{"compound": "cubic ordered Mg0.75Cd0.25Te", "space_group": "P-43m", "system": "uniaxially strained by -0.5% along [111]", "method": "OFR2", "cell volume per atom [A^3/atom]": 33}
{"compound": "orthorhombic IrAsTe", "space_group": "Pca2_1", "method": "r²SCAN", "cell volume per atom [A^3/atom]": 20}